DFT results

## isolated neutral Pd–Ba atom pair, pair energy minus the sum of the isolated-atom energies, lowest state found
scalar-relativistic LDA results
remark: not checked against measurements
interaction energy at a separation of 1.4 Å: 38.17 eV
interaction energy at a separation of 1.5 Å: 22.57 eV
interaction energy at a separation of 1.6 Å: 12.51 eV
interaction energy at a separation of 1.8 Å: 1.898 eV
interaction energy at a separation of 2 Å: -2.277 eV
interaction energy at a separation of 2.2 Å: -3.709 eV

## H/W(110) at a coverage of 4.7 atoms/nm², recoil ejection of H from the surface, outward normal impulse on an outermost hydrogen atom bound to the surface via 3 tungsten neighbors, recoil energy 3.329 eV, one trajectory in a 0.85 nm² simulation cell at 0 K
r2SCAN molecular dynamics results
elevation of H relative to its starting height at an elapsed time of 2.19 fs: 0.54 Å
elevation of H relative to its starting height at an elapsed time of 4.75 fs: 1.06 Å
elevation of H relative to its starting height at an elapsed time of 8.2 fs: 1.58 Å
elevation of H relative to its starting height at an elapsed time of 13.24 fs: 2.08 Å
elevation of H relative to its starting height at an elapsed time of 20.04 fs: 2.54 Å

## the gas-phase dissociative ionization e⁻ + C3H6 → CH3CCH2 + H⁺ + 2 e⁻, parent molecule: propene
CCSD(T)//ωB97X-D3(BJ) results
thermochemical threshold at 0 K: 18.17 eV

## alpha-quartz silicon dioxide in P3<sub>2</sub>21, #154, pair made of an O vacancy and Mg substituting for Si (V<sub>O</sub>–Mg<sub>Si</sub>), q = -2
r2SCAN results
remark: such values missed their lab check; the frozen core may make Si's shifts 10 to 20% too large
initial-state chemical shift of the silicon 2p binding energy for one atom 2.0 Å from the centre of the defect, referenced to the perfect lattice: -3.17 eV
initial-state chemical shift of the silicon 2p binding energy for one atom 3.3 Å from the centre of the defect, referenced to the perfect lattice: -2.55 eV
Si 2p binding energy shift from the defect-free crystal in the initial-state approximation, for one atom 3.6 Å from the defect centre (lower value of 2 site types at this distance): -2.55 eV
initial-state chemical shift of the silicon 2p binding energy, referenced to the perfect lattice, for the atom with the higher value of 2 distinct kinds lying 3.6 Å from the centre of the defect: -2.46 eV
initial-state chemical shift of the silicon 2p binding energy for one atom 4.1 Å from the centre of the defect, referenced to the perfect lattice: -1.47 eV

## gas-phase dissociative ionization e⁻ + MoMe5 → MoMe4 + CH3⁺ + 2 e⁻
CCSD(T)//ωB97X-D3(BJ) results
remark: not checked against measurements
thermochemical threshold at 0 K: 11.20 eV

## interstitial H in amorphous Ga-Zn oxide (Ga:Zn = 2:1), 168-atom sample no. 8
HSE06 + transition-state theory with r2SCAN prefactors results
remark: a learned potential made the glass; the activation energy is too high, to judge by measurements
log10 D (cm²/s) at 100 °C, E<sub>F</sub> at the CBM, with trapping in charge state -1: -18.1
log10 D (cm²/s) at 200 °C, E<sub>F</sub> at the CBM, with trapping in charge state -1: -14.7
log10 D (cm²/s) at 300 °C, E<sub>F</sub> at the CBM, with trapping in charge state -1: -12.5
log10 D (cm²/s) at 400 °C, E<sub>F</sub> at the CBM, with trapping in charge state -1: -11.0

## zinc-blende gallium(III) arsenide, F substituting for As (F<sub>As</sub>), charge +1, spin 1/2, about Cs symmetry, nucleus: As with 4 Ga at 2.44 to 2.46 Å, 2.45 Å from the atom with the most spin, mean of 2 alike
HSE06 results
remark: this charge is never the stable one; the isotropic part lacks core polarization; in a test radical the isotropic part was over 25% off the all-electron value
⁷⁵As hyperfine principal component A<sub>1</sub> (ordered by increasing magnitude): 55.0 MHz
⁷⁵As principal hyperfine coupling constant of intermediate magnitude: 59.3 MHz
largest-magnitude principal value of the ⁷⁵As hyperfine tensor: 110 MHz

## tetragonal CuZr<sub>2</sub> in I4/mmm, #139, r2SCAN-optimized geometry
r2SCAN results
remark: the lattice has imaginary phonons at 295 K in one or more functionals
ballistic-limit conductance per cross-sectional area, current crossing the (001) plane: 0.358 ×10¹⁵ S/m²
ballistic-limit conductance per cross-sectional area, current crossing the (100) plane: 0.513 ×10¹⁵ S/m²
ballistic-limit conductance per cross-sectional area, current crossing the (110) plane: 0.496 ×10¹⁵ S/m²
ballistic-limit conductance per cross-sectional area, current crossing the (101) plane: 0.504 ×10¹⁵ S/m²
ballistic-limit conductance per cross-sectional area, current crossing the (111) plane: 0.495 ×10¹⁵ S/m²

## GaH(OH)<sub>2</sub> → GaH(OH) + OH (gas phase)
ωB97M-V//ωB97X-D3(BJ) results
remark: not checked against measurements
bond dissociation energy at 0 K: 4.43 eV

## orthorhombic Cu<sub>3</sub>Ba<sub>2</sub>P<sub>4</sub> in Ibam, #72, relaxed using the r2SCAN functional, c the shortest axis and b the longest
HSE06 + Boltzmann transport with a constant mean free path results
remark: not checked against measurements
orbital contribution to the transverse MR ratio (3-axis avg., B·λ = 100 T·nm): 1.1 %
orbital contribution to the transverse MR ratio (3-axis avg., B·λ = 1000 T·nm): 25 %
relative resistivity change from orbital motion in a longitudinal magnetic field, averaged over three axes at Bℓ = 100 T nm: 0.24 %
relative resistivity change from orbital motion in a longitudinal magnetic field, averaged over three axes at Bℓ = 1000 T nm: 6.8 %

## gas-phase reaction IrCl2 → IrCl + Cl
CCSD(T)//PBE0-D3(BJ) results
remark: not checked against measurements; spin-orbit coupling is treated only roughly
BDE_298: 389.5 kJ mol⁻¹

## isolated neutral Sc–Ti atom pair, lowest-lying state found, taken as positive with the positive pole at Ti
scalar-relativistic r2SCAN results
dipole moment with the atoms 1.8 Å apart: -1.53 D
dipole moment with the atoms 2 Å apart: 0.31 D

## bare Ru(0001), reaction MoF6 → MoF5* + F*, 1.01 nm² cell
RPBE//r2SCAN+rVV10 results
remark: r2SCAN+rVV10 missed its lab check on barriers
activation barrier from the adsorbed state: 0.04 eV
ΔE<sub>TS</sub> (vs. separated reactants): 0.26 eV

## neutral complex [WO<sub>2</sub>(OH)<sub>2</sub>(H<sub>2</sub>O)<sub>2</sub>] in water, S = 0 state in a distorted octahedral environment
B3LYP-D4/C-PCM with no outer waters results
maximum harmonic vibrational wavenumber: 3812 cm^-1

## isolated neutral As–Ta atom pair, unrestricted formalism, lowest electronic state obtained
scalar-relativistic r2SCAN results
number of unpaired electrons (n<sub>α</sub> − n<sub>β</sub>) at r = 0.8 Å: 0.00
number of unpaired electrons (n<sub>α</sub> − n<sub>β</sub>) at r = 0.9 Å: 0.00
number of unpaired electrons (n<sub>α</sub> − n<sub>β</sub>) at r = 1 Å: 2
number of unpaired electrons (n<sub>α</sub> − n<sub>β</sub>) at r = 1.1 Å: 2
number of unpaired electrons (n<sub>α</sub> − n<sub>β</sub>) at r = 1.3 Å: 4
number of unpaired electrons (n<sub>α</sub> − n<sub>β</sub>) at r = 1.4 Å: 4

## silicon-I, pair made of the Cr interstitial and a substitutional Ge dopant (Cr<sub>i</sub>–Ge<sub>Si</sub>), charge +1, spin 5/2, about C2v symmetry, nucleus: Cr with 9 Si at 2.47 to 2.76 Å and 1 Ge at 2.78 Å, part of the defect and with the most spin
HSE06 results
remark: not checked against measurements
⁵³Cr quadrupole coupling constant: 0.43 MHz